crystal; space group; case; method; remark; result
AlN(0001), with three F for every four top Al atoms; -; etch step *AlF + *N + HF(g) + H2O(g) → *AlF-F + *N-H + H2O(g) (HF splitting its H-F bond over AlF and N, with H2O as the proton's relay), site with one N having initial d(N–Al) = 1.91, 1.93, 1.94, 1.95 Å, cell area 1.00 nm²; rev-vdW-DF2//r²SCAN+rVV10; "not checked against measurements; the polar slab has an unscreened field"; total binding energy of the two coadsorbed reactants relative to the free molecules and surface (negative if bound) -3.39 eV
a-In–Ga–Zn–O with cation ratio In:Ga:Zn = 4:1:1; -; "In atom (bonded to 5 O; 3.88 Å from the defect) at interstitial H (charge -1; as H on metal; nearest metals Zn at 1.7 Å, Ga at 1.7 Å, Zn at 2.3 Å, Zn at 2.7 Å and Ga at 3.1 Å)"; LAK on r²SCAN geometries; "such values missed their lab check, which had only other elements; a learned potential made the glass; usually not the lowest form at this charge; the sign means little, as η is near 1"; ¹¹⁵In quadrupolar coupling constant C_Q 48 MHz
amorphous Ga2O3; -; "O atom (bonded to 3 Ga; 3.98 Å from the defect) at an O vacancy (charge +2; the missing O was bonded to 3 Ga; nearest metals Ga at 2.6 Å, Ga at 2.8 Å, Ga at 2.8 Å, Ga at 3.0 Å and Ga at 3.2 Å)"; HSE06 on r²SCAN geometries; "such values missed their lab check; a learned potential made the glass"; ¹⁷O quadrupole coupling constant (C_Q) 6.05 MHz
cubic NiAl; Pm-3m, #221; uniaxial strain ε_zz, z ⊥ (100), ε_xx = ε_yy = ε_xy = 0; r²SCAN; run without spin, though a magnetic state lies lower at the highest stress; relative change in volume ΔV/V_0 under 18% tensile strain 18.0 %
the gas-phase reaction In(acnac) → In + acnac; -; acnac: 4-methylamino-3-penten-2-onato; PBE0-D3(BJ); -; "interatomic distance from indium to the nitrogen atom of the leaving ligand in the reactant 2.305 Å; interatomic distance from indium to the oxygen atom of the leaving ligand in the reactant 2.188 Å; total Wiberg-Mayer bond index to the leaving ligand 0.98; q_Bader(LG), reactant (LG = leaving group) -0.69 e; ΔE_elec for dissociation into unrelaxed fragments 414 kJ mol⁻¹"
the gas-phase reaction Pt(dmae)2 → Pt(dmae) + dmae; -; dmae: 2-dimethylaminoethoxo; a collision-limit estimate on ωB97M(2)//PBE0-D3(BJ); "not checked against measurements; far from the other functionals"; "log10 of an upper bound on the high-pressure rate constant in s⁻¹ at 200 °C -37.5; log10 of an upper bound on the high-pressure rate constant in s⁻¹ at 300 °C -26.9; log10 of an upper bound on the high-pressure rate constant in s⁻¹ at 400 °C -19.5"
acac(ads) + CH3OH(ads) → Hacac(ads) + CH3O(ads) on Rh(211); -; Hacac: acetylacetone (enol), acac: acetylacetonate; harmonic transition-state theory on r²SCAN+rVV10//rev-vdW-DF2; "the same calculation in rev-vdW-DF2 missed its lab check on barriers; the slab's lower magnetic state isn't used"; "log10 of the forward rate constant in s⁻¹ at 200 °C, per site at unit coverages 9.2; log10 of the forward rate constant in s⁻¹ at 300 °C, per site at unit coverages 9.6; log10 of the forward rate constant in s⁻¹ at 400 °C, per site at unit coverages 9.9; log10 of the reverse rate constant in s⁻¹ at 300 °C, per site at unit coverages 8.5"
second transition state in the aqueous oxidation of the Si-H bond of Si(OSiH3)2(SiH3)-H (a cluster model of silicon's native oxide) by H2O2; -; "3 further explicit waters, etchant at 1 mol/L, multistep oxidation; at this point: H-O forms, Si-H breaks, O-O breaks and H transfer"; ωB97M-V/SMD//B3LYP-D4; -; "Wiberg bond order between the central Si and the leaving H 0.55; IAO atomic charge at the Si centre 1.30 e; IAO charge on the leaving H -0.19 e"
freestanding ZrO2 membrane with (011) faces and 6 cation layers, derived from the monoclinic P21/c polymorph; -; clean surface; r²SCAN+rVV10; not checked against measurements; "layer-averaged cation Bader charge (cation layer 1 from the surface, mean of top and bottom) 2.60 e; layer-averaged cation Bader charge (cation layer 2 from the surface, mean of top and bottom) 2.66 e; layer-averaged cation Bader charge (cation layer 3 from the surface, mean of top and bottom) 2.67 e"
gas-phase reaction [WI5]2 → 2 WI5; -; -; a collision-limit estimate on ωB97M(2)//PBE0-D3(BJ); "not checked against measurements; a ground state's spin is unsure; at the collision or kT/h limit"; log10 of an upper bound on the high-pressure rate constant in s⁻¹ at 200 °C 13.0
β-Ga2O3 (C2/m) with Tl on 4.17% of the Ga sites (1.6×10²¹ cm⁻³); -; periodic array of neutral dopants, site beside 6 O, at the undoped r2SCAN lattice, site symmetry m, no spin-orbit coupling; TASK on r²SCAN geometries; not checked against measurements; "mean energy of the Tl s level in the conduction band (above the valence band edge) 4.77 eV; bottom of the Tl s level in the conduction band (above the valence band edge) 4.41 eV; top of the Tl s level in the conduction band (above the valence band edge) 4.97 eV; filling of the Tl s level in the conduction band 0.0 %; share on Tl of the Tl s level in the conduction band 37 %"
cubic diamond (C); -; Rh_{C} center, ground-state configuration in each charge state; DD-r²SCAN; -; elastic dipole P at charge +1, Fermi level at the valence band maximum, with P_ij = P δ_ij (positive for expansion of the host) 33.9 eV
orthorhombic MgNiGe; Pnma, #62; r2SCAN-relaxed structure, b < a < c; HSE; -; v_F (Fermi-surface average) 7.71 ×10⁵ m/s
loss of one Br atom from adsorbed SiBr3 to the Mo(321) surface, leaving SiBr2* and Br*; -; -; r²SCAN+rVV10//rev-vdW-DF2; "the same calculation in rev-vdW-DF2 missed its lab check; a reactant or product has no intact minimum; further bonds break past the saddle"; activation energy from the adsorbed reactant 0.12 eV
α-Al2O3; R-3c; Mg on Al's site next to interstitial H, charge -1, spin 1/2, about C3 symmetry, nucleus: O with 3 Al at 1.82 to 1.91 Å and 1 Mg at 1.99 Å, 2.1 Å from the atom with the most spin, mean of 3 alike; HSE; "this charge is never the stable one; the sign means little, as η is near 1"; "¹⁷O quadrupole coupling constant 2.19 MHz; η 0.93"
clean (110)-oriented RuAl surface; -; "surface Al atom (bonded to 6 Ru and 2 Al, and to Hf of the adsorbate; 0.3 Å below the adsorbate-free surface's top heavy atom) beside intact adsorbed HfCl4, adsorbed at a surface density of 1.00 × 10¹⁴ per cm²"; r²SCAN ΔSCF on r²SCAN+rVV10 geometries; "its lab check passed, but had no case like this; at best metastable, as a reacted form is lower"; "Al 2p3/2 core-level shift with respect to the substrate line -0.44 eV; Al 2p3/2 initial-state shift vs. the substrate line -0.31 eV; final-state (screening) contribution to the Al 2p3/2 binding energy shift from the substrate line -0.13 eV"
amorphous Al2O3 capped with amorphous HfO2; -; "Hf atom (bonded to 6 O at 2.01 to 2.40 Å; 2.3 Å from the defect's centre; 4.8 Å into the amorphous HfO2 from the interface) at an O vacancy (charge +2; 3.1 Å into the amorphous HfO2 from the interface) in a stack"; HSE06 ΔSCF; "atoms' shifts narrowly missed their lab check; one small model of the interface; the frozen core made Hf's shifts 21% too large in test molecules"; Hf 4f XPS peak shift toward higher binding energy from the average position inside the amorphous HfO2 before the defect is introduced 0.56 eV
gas-phase reaction CoCp(CO) + Si(NH2)4 → CoH(NHSi(NH2)3)Cp(CO); -; "second reactant: a molecular model of an amino group; surface modeled: silicon nitride"; transition-state theory with Eckart tunneling on ωB97M-V//ωB97X-D3(BJ); "not checked against measurements; needs a change of spin, so may be far slower"; "log10 of the high-pressure-limit rate constant (cm³ molecule⁻¹ s⁻¹) for the singlet pathway at 100 °C -29.3; log10 of the high-pressure-limit rate constant (cm³ molecule⁻¹ s⁻¹) for the singlet pathway at 200 °C -26.5; log10 of the high-pressure-limit rate constant (cm³ molecule⁻¹ s⁻¹) for the singlet pathway at 300 °C -24.6; log10 of the high-pressure-limit rate constant (cm³ molecule⁻¹ s⁻¹) for the singlet pathway at 400 °C -23.3"
cubic In2O3; -; Mn_{In} center, charge +1, spin 3/2, on the In site with 6 O at a mean 2.18 Å, about S6 symmetry, nucleus: O with 4 In at 2.11 to 2.23 Å, 4.02 Å from the atom with the most spin, mean of 6 alike; HSE; -; "¹⁷O HFC principal value A_ii (lowest in magnitude) -0.04 MHz; ¹⁷O A-tensor eigenvalue of intermediate magnitude -0.25 MHz; largest-magnitude principal value of the ¹⁷O hyperfine tensor -0.83 MHz; core spin-polarisation contribution to A_iso(¹⁷O) -0.03 MHz"
monoclinic TaF5; C2/m, #12; -; optB88-vdW//rev-vdW-DF2; "has imaginary modes; on a k-mesh that can miss the band edges"; calculated band gap 5.7 eV
gas-phase dissociation Ga(NHMe)3 → Ga(NHMe)2 + NHMe; -; -; B2GP-PLYP-D3(BJ)//ωB97X-D3(BJ); not checked against measurements; dissociation energy at 0 K 3.51 eV
rutile GeO2; -; Sb_{Ge} center, growth conditions chosen to minimise the dopant's formation energy, chemical potentials of -0.57 eV (Sb) and -1.53 eV (Ge) referenced to the elements; r²SCAN with HSE06 band edges; not checked against measurements; "E_form at the VBM (q = +1) -1.96 eV; defect formation energy at mid-gap -0.08 eV"
bare Ru(0001) surface; -; "reaction Ru(tmm)(CO)3 → C7H5O3Ru* + H* (by C-H scission; Ru(tmm)(CO)3 = tricarbonyl(trimethylenemethane)ruthenium) at a full inhibitor layer of butanethiol (bound by BuSH → C4H9S* + ½ H2; 5.7 per nm²), in-plane cell area 1.57 nm²"; rev-vdW-DF2//r²SCAN+rVV10; "not checked against measurements; from a constrained structure, not a true saddle; the inhibitors move aside, over an unknown barrier"; "E_TS relative to the separated reactants 4.75 eV; E_a from the adsorbed state 5.05 eV; ΔE_TS = E_TS(with inhibitor) − E_TS(without inhibitor), best site on each surface 7.78 eV"
gas-phase dissociative ionization e⁻ + MoCpCl(CO)2 → MoCl(CO)2⁺ + Cp + 2 e⁻; -; -; PBE0-D3(BJ)//ωB97X-D3(BJ); "not checked against measurements; a ground state's spin is unsure"; thermochemical onset at 0 K 11.83 eV